Simulation summary

According to r²SCAN+rVV10, RbCaPSe4 (#11) has a mh* (∥ b) of 0.52 m₀, a hole effective mass along the c axis of 4.5 m₀ and a hole effective mass perpendicular to the bc plane of 6.5 m₀.
According to DFT (r2SCAN), CeAcBeN3 (P21/m) has a ΔE_hull of 0.0 meV atom⁻¹, an atomization energy per atom of 5.67 eV atom⁻¹, a theoretical density of 7.54 g/cm^3 and a SOC-corrected formation energy of -1.389 eV atom⁻¹.